With r2SCAN+rVV10 with HSE06 band edges, we obtain for a ZrNBr/PtTeS van der Waals heterostructure an Ec(top layer) - Ec(bottom layer) of 0.833 eV.
Measurements on the interface of Si with Ge find a conduction band offset of 0.16 eV (in size, electron affinity difference from n-n heterojunction barriers, thermal activation energy) and a valence band offset of 0.81 eV (Ge's edge is the higher, (001) face, pseudomorphic, Ge strained to cubic Si, in situ XPS). Calculations on the Ge/Si heterojunction on Si0.3125Ge0.6875(001) with HSE06+SOC yield an Ec(second layer) - Ec(first layer) of -0.715 eV, an Ev(first layer) - Ev(second layer) of 0.685 eV, a computed band gap Eg of the first layer of 0.699 eV and a computed band gap Eg of the second layer of 0.669 eV.
With r2SCAN+rVV10, we obtain for Tc (0001) deposited on trigonal Si3N4 (10-10) a smallest cross-interface atomic separation of 1.99 Å and an interface dipole Δ of -1.35 eV.
Calculations on Fm-3m Fe3Si(111) on R-3m MgAl2Se4(0001) with r2SCAN+rVV10 yield a smallest cross-interface atomic separation of 2.56 Å.
Calculations on a GaSe/PbI2 van der Waals heterostructure with r2SCAN+rVV10 with HSE06 band edges (remark: this method failed a lab check: barrier for holes) yield an Ev(bottom layer) - Ev(top layer) of -0.456 eV.
With r2SCAN+rVV10, we obtain for NdS (100) deposited on Ta (100) an interface separation energy of 1.83 J/m^2, a smallest cross-interface atomic separation of 2.47 Å and a ΔΦ (film relative to the substrate) of -1.63 eV.
With r2SCAN+rVV10, we obtain for P4/nmm BaHBr(001) on Fd-3m Si(100), fit 2 a smallest cross-interface atomic separation of 2.67 Å and an interface dipole Δ of -0.603 eV.
With r2SCAN+rVV10, we obtain for Bi2OS2 (001) deposited on hexagonal MoS2 (0001) an interface separation energy of 0.367 J/m^2, a smallest cross-interface atomic separation of 3.54 Å and an interface dipole Δ of -0.105 eV.
With r2SCAN+rVV10, we obtain for Sm2O2S (0001) deposited on Ge (111) an interface separation energy of 0.628 J/m^2, a smallest cross-interface atomic separation of 1.89 Å and an interface dipole Δ of -2.08 eV.
Calculations on a V2AlC (0001)/AgInSe2 (110) stack, lattice match 2 with r2SCAN+rVV10 with HSE06 band edges (remark: this method failed a lab check: a barrier's change between two metals on one substrate) yield an electron injection barrier of -0.421 eV and a hole injection barrier of 1.30 eV.
With r2SCAN meta-GGA, we obtain for monoclinic MgZr4O9 (space group C2/m) a shear modulus G of 75 GPa and a tensile modulus of 197 GPa.
Calculations on RuO2 (100) deposited on PbPo (100) with r2SCAN+rVV10 yield a smallest cross-interface atomic separation of 2.26 Å and an interface dipole Δ of 1.44 eV.
Calculations on Fm-3m Ir(100) on Pnma NiGe(011) with r2SCAN+rVV10 yield an interface separation energy of 3.79 J/m^2, a smallest cross-interface atomic separation of 2.34 Å and a ΔΦ (film relative to the substrate) of 0.931 eV.
Calculations on a HfW2 (100)/CaI2 (0001) stack with r2SCAN+rVV10 with HSE06 band edges (remark: this method failed a lab check: a barrier's change between two metals on one substrate) yield an electron injection barrier of 0.740 eV and a hole injection barrier of 3.54 eV.
Calculations on P42/mnm TiO2(101) on P63/mmc WS2(0001) with r2SCAN+rVV10 with HSE06 band edges yield an Ev(film) - Ev(substrate) of -1.73 eV and an Ec(film) - Ec(substrate) of 0.139 eV.
With r2SCAN meta-GGA, we obtain for tetragonal VCo4Ga3 (space group I4/mmm) a mean atomic volume of 11.7 Å³ per atom.